According to AM05, Ag6ZnSn (space group Pmm2) (remark: doubtful: it includes the strain energy of another functional's geometry) has a formation enthalpy of -0.03 eV per atom.
At the rev-vdW-DF2 level, Mo₃Se₃Te₅W (space group P3m1, #156) shows a formation enthalpy of -0.34 eV per atom.
According to PET-OMat-S (machine-learned potential), BiGaPb₆ (space group R3̄m, #166) has a formation enthalpy of 0.07 eV per atom.
According to GGA-PBEsol, Se₄TaW (space group P6̄m2, #187) (remark: doubtful: it includes the strain energy of another functional's geometry) has a formation enthalpy of -0.68 eV per atom.
At the DFT-LDA level, AgCd₂InS₄ (space group Pmn2₁, #31) (remark: doubtful: it includes the strain energy of another functional's geometry) shows a formation enthalpy of -0.59 eV per atom.
According to GGA-PBE, NaLiSc2Se4 (space group P4/mmm) has a formation enthalpy of -1.42 eV per atom.
According to GGA-PBE, anatase-type O₂Zr has a formation enthalpy of -3.40 eV per atom. In the lab, O2Zr (baddeleyite, P21/c) shows a formation enthalpy of -258.2 kcal/mol.
At the PBE+U level, Fe₂Li₅O₁₂V₅ (space group C2, #5) shows a formation enthalpy of -2.29 eV per atom.
According to SevenNet-0 (machine-learned potential), AlN₇Ti₆ (space group C2/m, #12) has a formation enthalpy of -1.67 eV per atom.
At the PET-MAD-S 1.6+D3(BJ) (machine-learned potential) level, AlN₂Y (space group R3̄m, #166) shows a formation enthalpy of -1.59 eV per atom.
At the SevenNet-l3i5 (machine-learned potential) level, KAuCl2 (space group Amm2) shows a formation enthalpy of -0.89 eV per atom.
At the PET-OMAD-S (machine-learned potential) level, LiN₃Si₂ (space group Cmc2₁, #36) shows a formation enthalpy of -1.28 eV per atom.
According to GGA-PBEsol, BiIn3O6 (space group R3) (remark: doubtful: it includes the strain energy of another functional's geometry) has a formation enthalpy of -1.54 eV per atom.
According to GGA-PBEsol, Cu12Sn3Sb (space group Pmm2) has a formation enthalpy of -0.01 eV per atom.
At the PET-OMAD-S (machine-learned potential) level, CCd₂PY (space group P4mm, #99) shows a formation enthalpy of 0.00 eV per atom.
At the MACE-MPA-0 (machine-learned potential) level, BGa₄InN₆ (space group P3m1, #156) shows a formation enthalpy of -0.28 eV per atom.